- ordered In0.5Ga0.5P(100) slab (space group Pmn21), 4.0 Å slab: HSEsol computed bandgap 2.68 eV [experiment: bulk In0.5Ga0.5P (alloy, F-43m): band gap 1.9 eV (298 K, direct, random alloy (disordered Ga/In))]
- ordered InTe0.25Se0.5S0.25 (space group Cm), ultrathin sheet, 2-layer stack: r²SCAN computed bandgap 1.40 eV
- AuAgIn (space group R3m): r²SCAN computed bandgap 0.00 eV
- ordered AlAs0.75P0.25 (space group P-43m): PBEsol computed bandgap 1.26 eV
- ordered InSe0.5S0.5 (space group R3m), ultrathin sheet, 2-layer stack: PBE+D3(BJ) computed bandgap 1.20 eV
- ordered Sc0.5Ga0.5N (space group P3m1): HSE06 computed bandgap 3.48 eV
- Cr2SbBr2I (space group Pmm2), sheet, 1 layer: r²SCAN computed bandgap 0.00 eV
- MgCd2ZnS4 (space group Cm), (010) surface, 10.0 Å film: PBEsol computed bandgap 2.18 eV